Simulation summary

Compound	Symmetry	Functional	Result	experiment
alpha-UO3	P-3m1	r²SCAN+rVV10	density 9.37 g/cm³; energy above competing phases 39 meV/atom; cohesive energy 6.84 eV/atom	density = 8.34 g/cm³ (α, hexagonal, X-ray)
Li8B18O	P-3m1, trigonal	r2SCAN	density 1.81 g/cm³; energy above competing phases 30 meV/atom; cohesive energy 5.14 eV/atom	-
UO2Cl2	Pnma	r2SCAN	density 5.25 g/cm³; energy above competing phases -80 meV/atom; cohesive energy 5.37 eV/atom	density = 5.43 g/cm³
Bi2I5Cl	P1	r²SCAN+rVV10	density 5.45 g/cm³; energy above competing phases 12 meV/atom; cohesive energy 2.33 eV/atom	-
NaSbTe2	R-3m, rhombohedral	PBEsol	density 5.38 g/cm³	NaSbTe2 (cubic, Fm-3m): density = 5.24 g/cm³ (calculated from lattice parameters; quenched, metastable)
CaPt4Ge12	Im-3	r2SCAN	density 8.66 g/cm³; cohesive energy 4.52 eV/atom; states at Fermi level 0.473 per eV per atom	-
Al2InNaTe4	I422, tetragonal	r²SCAN+rVV10	density 4.95 g/cm³; energy above competing phases 17 meV/atom; cohesive energy 3.29 eV/atom	-
In2S3	R3m	rev-vdW-DF2	density 4.43 g/cm³	In2S3 (β, I41/amd): density = 4.63 g/cm³ (300 K)
ZrPtSn	F-43m	r2SCAN	density 10.37 g/cm³; energy above competing phases -267 meV/atom; cohesive energy 6.03 eV/atom	-
Re2Cd2O9	P1, triclinic	r2SCAN	density 6.24 g/cm³; cohesive energy 4.85 eV/atom	-
Ru2MgSc	Fm-3m, cubic	r2SCAN	density 7.22 g/cm³; energy above competing phases 198 meV/atom; cohesive energy 4.73 eV/atom; states at Fermi level 0.86 per eV per atom	-
Hf2PtSe4S2	C2/m, monoclinic	r²SCAN+D4	density 7.18 g/cm³; energy above competing phases 106 meV/atom	-
defect chalcopyrite Al2CdS4	I-4, tetragonal	r²SCAN+rVV10	density 3.13 g/cm³; energy above competing phases -29 meV/atom; cohesive energy 4.17 eV/atom	density = 3.06 g/cm³ (thiogallate)
InBiLi2Te4	I-42m, tetragonal	r²SCAN+rVV10	density 5.63 g/cm³; energy above competing phases 131 meV/atom; cohesive energy 2.85 eV/atom	-
Ga2BeTe4	I-4, tetragonal	r²SCAN+rVV10	density 5.52 g/cm³; energy above competing phases -8 meV/atom; cohesive energy 3.26 eV/atom	-
MgLiH3	Pna21, orthorhombic	r2SCAN	density 1.24 g/cm³; energy above competing phases 23 meV/atom; cohesive energy 2.38 eV/atom	-